Simulation summary

At the DFT (r2SCAN) level, a neutral Sr vacancy in SrFeRhAs2 [I-4m2] (25-atom cell) shows an average outward movement of the atoms coordinating the defect site of -0.014 angstrom and a greatest distance moved by any host atom of 0.135 angstrom.
According to DFT (PBEsol), Ge-site Co in rutile GeO2 (substitution level 1/16) has a total spin moment per cell of 1 μ_B and a largest on-site spin moment of 0.679 μ_B.
According to DFT (r2SCAN), La4InTe3(100) [No. 139] (thickness t = 6.4 Å) has a work function Φ of 3.2 eV.
At the WC level, TaCoCuAl(110) [No. 216] (thickness t = 4.2 Å) shows an electron affinity χ of 4.3 eV.